At the r²SCAN level, interstitial H near the interface of nitrided SiO2 on 4H-SiC(11-20) (site in a-SiO2 at 3.8 Å from interface no. 2, bound to 1 N in the +1 state and to 1 Si in the -1 state) (remark: one site in one model; one charge is only metastable; its depth differs with its charge; the same calculation in HSE06 missed its lab check) shows a transition level above valence band of 4H-SiC (+1/0) of 3.46 eV.